Simulation summary

Task: estimate the DFT (r2SCAN) result for Hf substituting for Ca in CaRh2Ge2 (I4/mmm) (1 in 5).
Answer: density of states N(E) averaged over approximately E_F ± 0.4 eV 0.393 states/eV per atom

Task: estimate the hybrid DFT (HSE06) result for a neutral vacant tin site (next to 6 S) in a sheet of Sn2PtS5Se (pure-element reservoirs, 27-atom supercell).
Answer: formation energy E_f 4.97 eV

Task: estimate the HISS+SOC result for a (100)-oriented surface of CaGa2SiN4 (#121) (thickness t = 7.4 Å).
Answer: calculated band gap 1.67 eV

Task: estimate the PBEsol+SOC result for Mn2CoAl (#216) (remark: doubtful: the moment doesn't fit the electron count, so bands are partly filled on this k-mesh).
Answer: largest atomic spin magnetic moment 3.056 Bohr magnetons and maximum on-site orbital magnetic moment (absolute value) 0.061 Bohr magnetons

Task: estimate the DFT (r2SCAN) result for a (10-10)-oriented surface of Nb4V2Mo3 (#164) (thickness t = 15.5 Å).
Answer: nearest-neighbor distance averaged over all atoms 2.627 Å, slab thickness d between the centres of the outermost atoms 14.12 Å and minimum distance between any two atoms 2.449 Å

Q: What does hybrid DFT (HSE06) give for a germanium-on-bismuth substitution in AmBi (#166) (1 of 14 replaced)?
A: The density of states N(E) averaged over approximately E_F ± 0.4 eV is 0.768 states/eV per atom, the M_tot per cell is 0.000 Bohr magnetons and the largest atomic spin magnetic moment is 6.518 Bohr magnetons.

Task: estimate the DFT-LDA result for Ga13CN (#160) (remark: doubtful: it includes the strain energy of another functional's geometry).
Answer: E_form 0.14 eV atom⁻¹

Q: What does DFT (PBEsol) give for a nickel-on-platinum substitution in La3Pt2Zn4 (#12) (1 of 6 replaced)?
A: The density of states N(E) averaged over approximately E_F ± 0.4 eV is 0.710 states/eV per atom.

Q: What does DFT-LDA give for FePt2Ni (#12)?
A: The net spin moment is 1.17 μB per atom.

Q: What does HSE12 give for a sheet of germanium phosphide (#160) (3-layer slab) (remark: doubtful)?
A: The ionization potential is 5.46 eV.

Task: estimate the hybrid DFT (HSE06) result for Hf substituting for Zr (18-fold site) in Zr2Ru12Si7 (P-6) (1 in 4).
Answer: substitution energy E_sub 0.25 eV

Task: estimate the hybrid DFT (HSE06) result for a (10-10)-oriented surface of AuCrTe2 (#166) (thickness t = 10.3 Å).
Answer: largest atomic spin magnetic moment 3.981 Bohr magnetons

Task: estimate the DFT (PBEsol) result for Sc substituting for Nb in Nb3Cr3C (Fd-3m) (1 in 12).
Answer: substitution energy E_sub 0.55 eV

Task: estimate the r2SCAN+rVV10 result for NiPS (#29).
Answer: E_form -0.49 eV atom⁻¹

Q: What does DFT (r2SCAN) give for a (100)-oriented surface of Sc2Mn2Ga2C (#12) (thickness t = 13.0 Å) (remark: doubtful: the cells may be in different spin or electronic states, so their differences needn't come from the stated change)?
A: The net spin moment is 0.39 μB per atom.

Q: What does MS-B86bl give for the (110) surface of MgZrRhIn (F-43m) (4.6 Å film)?
A: The E_vac − E_F is 3.74 eV.